{"compound": "C12H4F4Cl2Se2", "space_group": "P-1", "system": "-1.5% uniaxial strain along [010]", "method": "rVV10", "total energy per atom referenced to zero strain [meV atom⁻¹]": 0.743, "σ (uniaxial, tension positive) [GPa]": -1.207}
{"compound": "monoclinic Pb₃Te₂Br₂", "space_group": "C2/m, monoclinic", "system": "biaxially strained by +1.5% in the (001) plane", "method": "PET-MAD-S 1.6 (machine-learned potential)", "total energy per atom referenced to zero strain [meV atom⁻¹]": 2.320, "average in-plane normal stress (+ tensile, − compressive) [GPa]": 0.631}
{"compound": "orthorhombic CaB₄O₇ (calcium tetraborate)", "space_group": "Cmcm, orthorhombic", "system": "biaxially strained by +2.4% in the (001) plane", "method": "SevenNet-0 (machine-learned potential)", "total energy per atom referenced to zero strain [meV atom⁻¹]": 10.04, "average in-plane normal stress (+ tensile, − compressive) [GPa]": 7.296}
{"compound": "K2Li4SbAs", "space_group": "Pmm2", "system": "+2.25% biaxial strain in the (001) plane, other dimensions held", "method": "PBEsol+D3(BJ)", "total energy per atom referenced to zero strain [meV atom⁻¹]": 4.537, "average in-plane normal stress (+ tensile, − compressive) [GPa]": 1.419}